| compound | symmetry | case | method | remark | E_opt (vertical), electron photoionization to the conduction band from charge +1 [eV] |
|---|---|---|---|---|---|
| bixbyite indium(III) oxide | Ia-3 | gold on the indium site (Au_In), at the In site with 6 O neighbors (average distance 2.18 Å), spin moment 0 μB in the +2 charge state and 1 μB in the +1 charge state | HSE | one charge is never the lowest (negative U); such energies were too low in their lab check | 2.46 |